Simulation summary

According to r²SCAN, tetragonal calcium disilicide has a bulk modulus K of 66 GPa.

According to r2SCAN+rVV10, BaSr2La2YTe6 in P-4m2 has a bulk modulus K of 47 GPa.